formula; space group; case; functional; result
MgGa2HfO6; R3; uniaxial [0001] strain of +1.5%; HSE06 hybrid DFT; V/N 10.6 A^3/atom
Ta2MoCo8Ni; P3m1; -; r2SCAN meta-GGA; "a 4.674 Å; cell parameter along the c axis 7.793 Å; volumetric mass density 11.13 g cm⁻³; ⟨dNN⟩ 2.445 Å"
Ag; Im-3m; +3.6% uniaxial strain along [001]; OFR2; "electronic density of states near the Fermi level (within about 0.2 eV) 0.274 states/eV per atom; avg. Fermi velocity vF 13.93 10⁵ m/s; uniaxial stress (tension positive) -1.364 GPa"
TiRuAl2; F-43m; under biaxial strain of +2.25% in the (111) plane, other dimensions fixed; r2SCAN meta-GGA; "harmonic mean of the directional hole effective masses 0.590 m₀; strain energy Es 17.59 meV per atom; mean in-plane stress (negative in compression) 8.608 GPa"